First-principles data

| crystal | symmetry | system | method | remark | result | expt. |
|---|---|---|---|---|---|---|
| GaInSeTe | Cm | +1.5% biaxial strain in the (100) plane | PET-OMAD-S+D3(BJ) (machine-learned potential) | - | strain energy per atom 2.989 meV atom⁻¹; mean biaxial stress (tension positive) 1.150 GPa | - |
| MoW2S6 | P3m1 | -3% biaxial strain in the (0001) plane | PBE0@PBE | - | calculated min. direct gap 3.314 eV | - |
| Nb2AsP | Cm | +0.8% uniaxial strain along [100] | PET-OMAD-S (machine-learned potential) | - | average volume per atom 16.4 Å^3/atom | - |
| HfZr2O6 | C2 | - | PET-OMAD-S (machine-learned potential) | - | average volume per atom 24.7 Å^3/atom | - |
| Ti7HfSi8 | Pm | - | PET-OMat-S (machine-learned potential) | - | incompressibility 145 GPa | - |
| AlB3N2As2 | Pmm2 | at 4 GPa | rev-vdW-DF2 | - | maximum first-shell bond length around boron 1.718 Å; dilatation ΔV/V -7.329 % | - |
| MgS | P63mc | - | DFT-r2SCAN | - | softest optical mode frequency at q = 0 (negative if unstable) 36.73 cm^-1; average high-frequency dielectric constant 3.760; long-wavelength refractive index n∞ averaged over polarisation directions 1.939; ne − no 0.005 | MgS (B1, Fm-3m): refractive index 2.271 (at 589 nm); MgS (rock salt, Fm-3m): electronic permittivity 5.1 |
| Sn3Si4C5Ge2 | Cm | - | DFT-PBE | doubtful: it includes the strain energy of another functional's geometry | formation enthalpy 0.40 eV atom⁻¹ | - |